First-principles data

With r²SCAN, we obtain for Ca4PdCu3 (Pmm2) a ρ of 4.04 g cm⁻³, an E_compound − E_competing phases of 8 meV per atom, a cohesive energy per atom of 3.29 eV/atom and a total density of states (TDOS) at EF of 0.38 per eV per atom.

With r²SCAN, we obtain for cementite (Fe3C) a ρ of 7.75 g cm⁻³, an E_compound − E_competing phases of 157 meV per atom, a cohesive energy per atom of 5.25 eV/atom and a total density of states (TDOS) at EF of 0.59 per eV per atom. When it is measured, the density is 7.67 g/cm³ (cementite, 300 K, powder X-ray diffraction).

With r2SCAN+U, we obtain for V4O5 (I4/m, no. 87) a ρ of 5.17 g cm⁻³ and an E_compound − E_competing phases of 9 meV per atom.

With r²SCAN, we obtain for YZnSn2 (P4/nmm, no. 129) a ρ of 7.00 g cm⁻³, an E_compound − E_competing phases of 32 meV per atom, a cohesive energy per atom of 3.51 eV/atom and a total density of states (TDOS) at EF of 0.39 per eV per atom.